[r2SCAN+rVV10] amorphous Al2O3 surface bearing 7.2 OH groups per nm², reaction MoF6 → MoF5* + F* at a full inhibitor layer of (dimethylamino)trimethylsilane (bound by SiMe3(NMe2) + H* → SiC3H9* + C2H7N; 2.7 per nm²), 1.11 nm² surface unit cell (remark: one patch of a glass that a learned potential made; the slab has a lower form): Bader charge of the reacting Al atom at the transition state = 2.59 e, Bader charge of the reacting O atom at the transition state = -1.31 e, Bader charge of the reacting Mo atom at the transition state = 3.11 e, Bader charge of the reacting F atom at the transition state = -0.88 e
[r2SCAN+rVV10] (OH + H)/AlN(10-10) (1 OH per top Al site, 1 H per top N site), etch step *Al + *OH + HCl(g) → *Al-Cl + H2O(g) (HCl turning OH into H2O), 0.93 nm² supercell (remark: the saddle covers only a later part of the step; the surface is metastable, as it has a lower form; charges from the smooth valence density): Bader charge of the reacting Al atom at the transition state = 2.42 e, Bader charge of the reacting O atom at the transition state = -1.39 e, Bader charge of the reacting Cl atom at the transition state = -0.82 e, Bader charge of the reacting H atom at the transition state = 0.66 e